Simulation summary

Calculations on Cu5Zn8 (I-43m) (+0.5% biaxial strain in the (001) plane) with PET-OMat-S (machine-learned potential) yield an E$_{strained}$ − E$_{unstrained}$ of 0.338 meV atom⁻¹ and a direction-averaged in-plane stress σ$_{ip}$ (positive for tension) of 0.823 GPa.